When As1 Bi2 Zr3 (space group Cmcm, No. 63) is calculated with GGA-PBEsol, the volume is 22.5 Å³/atom.
We ran BEEF-vdW on Bi1 P1 Sb2 Sc4 (space group P-3m1, No. 164) and found that its theoretical band gap is 0.00 eV.